DFT results

| Compound | Space group | Case | Functional | Median free path of the heat carriers [nm] | κ-weighted median phonon speed [km s⁻¹] | Median relaxation time τ of the heat carriers [ps] |
|---|---|---|---|---|---|---|
| monoclinic Zn2TeS | Cm, no. 8 | calculated at 300 K | r2SCAN meta-GGA | 160 | 2.1 | 70 |
| hexagonal W3MoTe6Se2 | P-6m2, no. 187 | calculated at 300 K | r2SCAN+rVV10 | 130 | 2.3 | 48 |
| Sr2ZnGe2O7 melilite | - | calculated at 300 K | r2SCAN meta-GGA | 14 | 2.6 | 3.5 |
| orthorhombic BaMgSe2 | Pnma, no. 62 | calculated at 300 K | r2SCAN+rVV10 | 11 | 2.0 | 5.4 |
| ErAgTe2 | P-421m | at 300 K | r2SCAN+rVV10 | 33 | 1.6 | 19 |
| CuIn5S8 thiospinel | - | calculated at 600 K | r2SCAN meta-GGA | 32 | 2.2 | 11 |
| ZrSe2S | P21/m | at 300 K | r2SCAN+rVV10 | 13 | 2.2 | 5.5 |
| monoclinic V3MoS8 | Cm, no. 8 | calculated at 300 K | r2SCAN+rVV10 | 78 | 3.7 | 17 |